isolated neutral He–B atom pair, lab energies for B on stationary He, classical scattering off the repulsive wall of the lowest electronic state found | scalar-relativistic r²SCAN (remark: not checked against measurements) | stopping cross section due to elastic nuclear collisions at 370 eV 82.8 eV Å² | stopping cross section due to elastic nuclear collisions at 1110 eV 96.9 eV Å² | stopping cross section due to elastic nuclear collisions at 3701 eV 80.0 eV Å²